First-principles data

* vacuum-separated HfO2 (001) slab containing 6 cation planes and constructed from the non-centrosymmetric orthorhombic structure (space group Pca2_1), polar axis along c, 1×2 supercell (52 Å²) with 2 OH⁻ adsorbed on the positive surface and 2 H⁺ on the negative surface, 2 In substituting for Hf and 1 oxygen vacancy, dopants in the outermost cation layer of the positive polar surface: LDA on r²SCAN+rVV10 geometries (remark: the same calculation in r2SCAN+rVV10 missed its lab check; includes a lasting rearrangement of the host) segregation energy from the film's middle (negative if favorable) -0.207 eV per In